Computed values

Q: What does r2SCAN give for Zr3Mn2Pt [P4/mmm]?
A: The fractional change in magnetic moment per fractional change in volume is 1.19 and the B is 89.6 GPa.

Task: estimate the r2SCAN+U result for Sr2Pb2HoCu3O8 [P2_1/c].
Answer: per-atom electron population of the occupied Pb(6s) states 1.7, band center ε_6s − E_VBM of occupied Pb states -6.38 eV, per-atom electron population of the occupied Pb(6p) states 1.3, band center ε_6p − E_VBM of occupied Pb states -3.17 eV, per-atom electron population of the occupied Ho(5d) states 1.2 and band center ε_5d − E_VBM of occupied Ho states -3.67 eV

Q: What does r2SCAN give for Ca2NiRhSi2 [P-4m2]?
A: The λ at the reflectance dip is 440 nm and the reflectivity at the dip is 36 %.

Task: estimate the r2SCAN+rVV10 result for Cs6AtBr5 [C2/m].
Answer: electric field gradient V_zz at At -1.66 ×10²¹ V/m² and electric field gradient asymmetry η at the astatine nucleus 0.03

Q: What does HSE06 give for C7H8O3 [P-1]?
A: The computed band gap is 4.16 eV.

Q: What does r2SCAN give for SrAgO2 [P4/mmm]?
A: The volume per atom is 14.8 A^3/atom.

Task: estimate the r2SCAN+rVV10 result for Ba2PCl [R-3m].
Answer: per-atom electron population of the occupied Ba(5p) states 6.0, band center ε_5p − E_VBM of occupied Ba states -12.73 eV, per-atom electron population of the occupied P(3p) states 5.0, band center ε_3p − E_VBM of occupied P states -0.32 eV, per-atom electron population of the occupied Cl(3p) states 5.8 and band center ε_3p − E_VBM of occupied Cl states -4.59 eV

Task: estimate the r2SCAN result for PtF3 [R-3].
Answer: depth of the other spin channel's band edge below the valence band maximum 0.44 eV and energy of the other spin channel's band edge above the conduction band minimum 0.20 eV

Task: estimate the r2SCAN result for Sr2CuF8 [C2/m].
Answer: net magnetic moment μ 0.09 Bohr magnetons per atom

Task: estimate the r2SCAN result for AgCu2RuF8 [P-1].
Answer: hole effective mass at 24° from the normal to the bc plane 2.0 mₑ, effective hole mass at 24 degrees from the direction perpendicular to the a–c plane 2.7 mₑ and hole eff. mass (10° from [111]) 4.3 mₑ

Q: What does r2SCAN give for Ba2Mg6ZnIn [R-3m]?
A: The reflectance at 450 nm is 64 %, the reflectance at 550 nm is 64 %, the reflectance at 633 nm is 64 % and the reflectance at 650 nm is 64 %.

Q: What does r2SCAN+rVV10 give for La6P2SeS3 [C2/m]?
A: The Se 4p-band center vs. E_F (occupied states) is -4.29 eV, the per-atom electron population of the occupied S(3p) states is 4.5 and the S 3p-band center vs. E_F (occupied states) is -4.54 eV.

Q: What does r2SCAN shifted to the HSE06 gap give for Cu3AuS2 [R-3m]?
A: The computed absorption onset relative to the band gap is 0.00 eV, the threshold energy for direct absorption of 10 per micrometer is 2.97 eV, the α_dir(589 nm) is 0.00 per μm and the photovoltaic efficiency limit of a 0.5 μm film from direct optical transitions is 9.2 %.

Q: What does r2SCAN give for HfCuZn2 [F-43m]?
A: The shortest Cu–Zn bond length is 2.69 Å, the shortest Hf–Cu bond length is 2.69 Å and the shortest Hf–Zn bond length is 2.69 Å.

Task: estimate the r2SCAN+rVV10 result for Rb4VTe4 [P4_2/nmc].
Answer: average volume of rubidium atoms by Bader partitioning 31.8 Å3, average volume of vanadium atoms by Bader partitioning 13.0 Å3 and average volume of tellurium atoms by Bader partitioning 60.6 Å3

Q: What does r2SCAN+U shifted to the HSE06 gap give for Sr2CrWO6 [I4/mmm]?
A: The n_o(589 nm) is 2.44 and the refractive index n in the crystallographic c direction at λ = 589 nm is 2.51.

Task: estimate the r2SCAN result for CaRhGa [Pnma].
Answer: unscreened plasma frequency 3.51 eV, Fermi-surface rms average of v_F 4.77 ×10⁵ m/s, ρ_0 × λ 20.4 ×10⁻¹⁶ Ω m², ħω_p,min 2.35 eV, ω_p,max 4.20 eV and ρ_0λ along the best axis 14.8 ×10⁻¹⁶ Ω m²

Q: What does r2SCAN give for U2Co2In [P4/mbm]?
A: The Re(ε) at 633 nm is -0.70 and the ε″(633 nm) is 27.

Q: What does r2SCAN+rVV10 shifted to the HSE06 gap give for silver aluminium telluride [Pmn2_1]?
A: The computed absorption onset relative to the band gap is 0.25 eV, the threshold energy for direct absorption of 10 per micrometer is 2.11 eV, the α_dir(589 nm) is 9.9 per μm and the photovoltaic efficiency limit of a 0.5 μm film from direct optical transitions is 16.5 %.

Q: What does r2SCAN shifted to the HSE06 gap give for Bi3GaO6 [P2_1/c]?
A: The threshold energy for direct absorption of 1 per micrometer is 3.21 eV, the computed absorption onset relative to the band gap is 0.07 eV, the threshold energy for direct absorption of 10 per micrometer is 3.52 eV, the α_dir(589 nm) is 0.00 per μm and the photovoltaic efficiency limit of a 0.5 μm film from direct optical transitions is 2.7 %.

Task: estimate the r2SCAN result for Sc2ZnB2 [Cmmm].
Answer: density of states at the Fermi level 0.47 per eV per atom

Q: What does r2SCAN give for NbNi4Ag [F-43m]?
A: The Re(ε) at 633 nm is -5.1 and the ε″(633 nm) is 23.

Task: estimate the r2SCAN shifted to the HSE06 gap result for sodium aluminum tetrafluoride [P2_1/c].
Answer: threshold energy for direct absorption of 1 per micrometer 9.48 eV, computed absorption onset relative to the band gap 0.08 eV, threshold energy for direct absorption of 10 per micrometer 10.55 eV, α_dir(589 nm) 0.00 per μm and photovoltaic efficiency limit of a 0.5 μm film from direct optical transitions 0.0 %

Q: What does r2SCAN give for Sr2Sc2(B2O5)(BO3)2 [P-1]?
A: The E above hull is 0.0 meV per atom, the energy of cohesion is 6.73 eV per atom and the ρ is 3.65 g/cm^3.

Q: What does r2SCAN give for Ca3InO [P6_3/mmc]?
A: The bulk modulus K is 44 GPa.

Task: estimate the r2SCAN result for Sc2AuZn2 [I4mm].
Answer: L* value 79, CIE a* 1, CIELAB b* (+ yellow, − blue) 3 and chroma (C*_ab) 3

Q: What does r2SCAN give for Ba2Pt6GeAs [R-3m]?
A: The interband contribution to ε_2 at 0.5 eV is 54, the interband contribution to ε_2 at 0.75 eV is 39, the interband contribution to ε_2 at 1 eV is 21, the interband contribution to ε_2 at 1.25 eV is 15, the interband contribution to ε_2 at 1.5 eV is 14 and the interband contribution to ε_2 at 2 eV is 17.

Q: What does r2SCAN + spin-orbit coupling give for C12H18N2O2 [P2_1/c]?
A: The spin-splitting energy ΔE (VB) is 0.00 meV, the valence-band spin-splitting constant is 0.00 eV Å, the conduction-band spin splitting is 0.00 meV and the spin-splitting coefficient α_CB is 0.00 eV Å.

Q: What does r2SCAN give for CaLa2MgRu [P4/mmm]?
A: The volume per atom is 32.3 A^3/atom.

Task: estimate the r2SCAN+rVV10 result for Cs4Sb2S5 [Cm].
Answer: m_e* 1.90 mₑ

Q: What does r2SCAN give for Ti4Nb2Ga3C3 [C2/c]?
A: The density of states at the Fermi level is 0.38 per eV per atom.

Q: What does r2SCAN+rVV10 give for C6H9BBr3P [P2_1/c]?
A: The energy separation ΔE to the next valence band is 0.00 eV.